Calculated properties

When Bi1 O1 S2 Sb1 (Cm) is calculated with r²SCAN (remark: doubtful), the m<sub>h</sub>* (harmonic average over directions) is 0.940 mₑ.
We ran LAK on a nanosheet of Hf1 Se4 Te1 (P2/m) (1L) and found that its m<sub>h</sub>* (harmonic average over directions) is 0.263 mₑ.
When CsRbPdSe2 (Imm2) is calculated with PBEsol, the m<sub>h</sub>* (harmonic average over directions) is 1.028 mₑ, the Voigt–Reuss–Hill shear modulus is 12.22 GPa, the Young's modulus (Voigt–Reuss–Hill average) is 32.17 GPa, the VRH Poisson's ratio is 0.316 and the longitudinal acoustic velocity (polycrystalline average) is 2.917 km/s.
When AlGaSiO5 (Cmc21) is calculated with PBEsol (remark: doubtful: two programs disagree under PBEsol), the m<sub>h</sub>* (harmonic average over directions) is 1.823 mₑ.